Computed values

PBEsol run on Y2Ga6As7N (space group Amm2, No. 38) (remark: doubtful: the cell and its end members may not have kept one structure) finished: mixing energy relative to YGa3N4 and YGa3As4 in the Pmm2 structure = 56.60 meV per atom